Calculated properties

According to binary-encounter-Bethe (BEB) theory on G0W0 levels//ωB97X-D3(BJ), gaseous MoO2F (name: fluorodioxomolybdenum) (remark: not checked against measurements) has a 70 eV total electron ionisation (EI) cross-section of 8.23 Å², a 100 eV total electron ionisation (EI) cross-section of 8.53 Å², a 200 eV total electron ionisation (EI) cross-section of 7.47 Å², a 500 eV total electron ionisation (EI) cross-section of 4.76 Å² and a 1000 eV total electron ionisation (EI) cross-section of 2.98 Å².
According to binary-encounter-Bethe (BEB) theory on G0W0 levels//ωB97X-D3(BJ), gaseous MoO2 (name: molybdenum dioxide) (remark: not checked against measurements) has a 70 eV total electron ionisation (EI) cross-section of 8.47 Å², a 100 eV total electron ionisation (EI) cross-section of 8.48 Å², a 200 eV total electron ionisation (EI) cross-section of 7.10 Å², a 500 eV total electron ionisation (EI) cross-section of 4.37 Å² and a 1000 eV total electron ionisation (EI) cross-section of 2.70 Å².
According to binary-encounter-Bethe (BEB) theory on Hartree-Fock orbitals with an ωB97M-V threshold, gaseous SeMe(NEt2) (name: (diethylamido)(methyl)selenium) (remark: not checked against measurements) has a 70 eV total electron ionisation (EI) cross-section of 20.0 Å², a 100 eV total electron ionisation (EI) cross-section of 19.3 Å², a 200 eV total electron ionisation (EI) cross-section of 15.1 Å², a 500 eV total electron ionisation (EI) cross-section of 8.73 Å² and a 1000 eV total electron ionisation (EI) cross-section of 5.27 Å².
According to binary-encounter-Bethe (BEB) theory on G0W0 levels//ωB97X-D3(BJ), gaseous SiCl2(OMe) (name: dichloro(methoxo)silicon) (remark: not checked against measurements) has a 70 eV total electron ionisation (EI) cross-section of 14.2 Å², a 100 eV total electron ionisation (EI) cross-section of 13.7 Å², a 200 eV total electron ionisation (EI) cross-section of 10.8 Å², a 500 eV total electron ionisation (EI) cross-section of 6.27 Å² and a 1000 eV total electron ionisation (EI) cross-section of 3.78 Å².